amorphous SiO2 with 4.1 OH per nm², band of the antisymmetric C-H stretch of CH3 bonded to Si (4 modes per cell) at the reacting site after the step O-H* + SiMe3(NC4H8) → O-SiMe2(NC4H8)* + CH4, 1.5 nm² cell | r²SCAN+rVV10 (remark: one small patch, and a learned potential made the glass; the product may have lower forms) | mean internuclear distance r of the bonds taking part in the stretch: 1.094 Å | Cartesian force constant of the bonded pair projected onto the bond axis: 30.2 eV/Å²
aluminum nitride, As on the N site, net spin 1 μB at charge +3 and 2 μB at charge +2 | HISS (remark: the spin is unsure; this method missed its lab check) | (+3/+2) CTL above the VBM: 0.84 eV | (+3/+2) CTL below the CBM: 5.78 eV
amorphous indium-gallium oxide (2:1 In:Ga), Ga atom (neighbours O at 1.88, 1.94, 1.98 and 2.04 Å; H at 1.67 Å; nearest metal In at 3.17 Å; 1.67 Å from the defect) at an O vacancy holding one H (charge -1; as H on metal; the missing O was bonded to 3 In and 1 Ga; nearest metals In at 1.9 Å, Ga at 2.1 Å, In at 2.1 Å, In at 2.6 Å and In at 3.3 Å) | r²SCAN ΔSCF (remark: not checked against measurements; a learned potential made the glass; the structure isn't a minimum in HSE06; it may ionize in a larger cell; metals trap two of the electrons, and in HSE06 such forms are almost never as stable as charge +1; without the cell's charged background, about 0.2 eV higher per unit of positive charge) | Ga 2p chemical shift in binding energy, referenced to the average of all Ga sites in the defect-free film: -0.02 eV
near-interface H interstitial at coherently strained Al₀.₂₅Ga₀.₇₅As on GaAs(001), 0.1 Å into the GaAs from interface 1, bonded to 1 As + 1 Ga at charge +1, bonded to 1 Ga at charge -1, Fermi level at the VBM of GaAs, against H2 molecules | HISS (remark: one site in one model; not checked against measurements) | formation energy for a defect charge of +1: 0.65 eV | formation energy for a defect charge of 0: 2.06 eV | formation energy for a defect charge of -1: 2.70 eV
monoclinic HfO2 (P21/c), C on O's site next to interstitial Li, charge 0, spin 1/2, on the O site with 4 Hf at a mean 2.20 Å, about C1 symmetry, nucleus: Li with 4 O at 1.83 to 2.16 Å, 1 C at 2.09 Å and 2 Hf at 2.44 to 2.55 Å, part of the defect, 2.09 Å from the atom with the most spin | HSE06 hybrid DFT | contact hyperfine coupling to the lithium-7 nucleus: -3.97 MHz | lithium-7 axial hyperfine parameter (A∥ − a_iso)/2: 1.73 MHz | ⁷Li quadrupole coupling constant (QCC): 0.16 MHz | net spin within the atom's Voronoi cell: -0.001 electrons | atomic s spin population ρ_s (PAW sphere): -0.001 electrons | PAW-sphere p spin population of the atom: -0.001 electrons
oxygen-vacancy–nitrogen complex near the interface of an amorphous HfO₂ film on amorphous In₃GaZn₂O₈, 6.4 Å into the amorphous In3GaZn2O8 from interface 1 | TASK (remark: one site in one model; the glass itself may hold the carrier; the defect moves or rebonds away from this site; includes a wider rearrangement of the stack; its depth differs with its charge; the same calculation in HSE06 missed its lab check) | defect level (+5/+4) above E_V of a-In₃GaZn₂O₈: 0.28 eV | defect level (+4/+2) above E_V of a-In₃GaZn₂O₈: 0.32 eV
lone Mn ad-atom on Os(0001) | RPBE (remark: the same calculation in r2SCAN+rVV10 missed its lab check on metal adatoms) | ΔE_ads from the free atom (negative = exothermic): -3.316 eV
pristine β-Ga₂O₃(010), reaction GaCl3* + CH3CN(g) → GaCl3(CH3CN)* at a top Ga atom (originally bonded to 3 O), 1.37 nm² cell | RPBE//r²SCAN+rVV10 (remark: not checked against measurements; a state may be metastable; the surface is metastable, as it has a lower form) | ΔE_uptake of the ligand: 0.06 eV
aqueous [Cu(C5H8NO2)(H2O)4]⁺, octahedral, doublet, ligand bound by 1 amine N and 1 carboxyl O; ligand, in any protonation state: L-prolinate | ωB97M-V/SMD//B3LYP-D4 with no outer waters | highest occupied MO energy: -9.736 eV | E(LUMO) (may correspond to a diffuse state): -0.409 eV | continuum solvation energy: -370.0 kJ mol⁻¹ | total dipole moment (COM origin): 14.59 D
V_O near the interfaces of SiO₂ on polar-terminated Al₀.₂₅Ga₀.₇₅N, 1.8 Å into the amorphous SiO2 from interface 2, the N face, (000-1), of Al0.25Ga0.75N against SiO2, at a site bonded to 1 Ga + 1 Si | HSE06 hybrid DFT (remark: one site in one model; shallow levels aren't counted; the defect moves or rebonds away from this site) | equilibrium charge state with E_F = E_VBM of Al₀.₂₅Ga₀.₇₅N: 2 e | stable charge state at the CBM of Al₀.₂₅Ga₀.₇₅N: 0.00 e
S substituting for Al at the coincidence interface of Al-terminated θ-CuAl2(001) with N-terminated WC-type TaN(0001), one solute atom per 1.08 nm², matched at 3:15 surface cells, rotated by 15°, TaN strained by 0.1% and -3.7% | r2SCAN meta-GGA (remark: not checked against measurements; an idealized interface, with no sites tried inside the TaN; the fracture surfaces are metastable; may depend strongly on the coverage; the conductor would break within itself first) | E_seg^FS, substitutional solute from bulk CuAl₂ to the CuAl₂ fracture surface (negative = bound): -2.75 eV
Ti-substituted Pca2₁ Hf₀.₅Zr₀.₅O₂, 12.5% of cation sites, (111) film at +2% biaxial strain, one quasi-random Hf14Zr14Ti4O64 cell, uniform polarization reversal with the polar and spacer layers swapping roles | HSE06 on r²SCAN+rVV10 geometries (remark: not checked against measurements; may be too low, as this method's own top may lie elsewhere) | energy barrier for polarization reversal: 1.3 meV per formula unit
tungsten (Pm3̄n, No. 223), substitutional Sc impurity, the lowest of the inequivalent sites | optB86b-vdW on r²SCAN geometries (remark: not checked against measurements) | dissolution energy of Sc, referenced to bulk Sc: 0.50 eV
amorphous indium-zinc oxide (2:1 In:Zn), O atom (bonded to 1 In and 3 Zn; 3.26 Å from the defect) at interstitial H (charge -1; as a hydroxyl; nearest metals Zn at 2.3 Å, Zn at 2.4 Å, Zn at 2.7 Å, In at 2.7 Å and In at 3.0 Å) | r2SCAN meta-GGA (remark: such values missed their lab check; a learned potential made the glass; it may ionize in a larger cell; metals trap two of the electrons, and in HSE06 such forms are almost never as stable as charge +1) | C_Q(¹⁷O): 2.63 MHz | EFG asymmetry parameter η: 0.41
zinc-blende ZnS (F4̄3m, No. 216), Cr on the Zn site, net spin 3 μB at charge +1 and 4 μB at charge 0 | DD-r²SCAN (remark: such values missed their lab check) | luminescence band width at 0 K for capture of an electron by the defect with charge +1: 0.26 eV | 0 K emission peak width (FWHM) for capture of a VBM hole by the 0 charge state: 0.26 eV
H interstitial in 3:1:2 (In:Ga:Zn) amorphous In-Ga-Zn oxide, 168-atom sample no. 5 | r²SCAN + transition-state theory (remark: a learned potential made the glass; the activation energy is too high, to judge by measurements) | log10 of the Arrhenius prefactor of the diffusivity in cm²/s for charge +1 between 100 and 400 °C: -2.1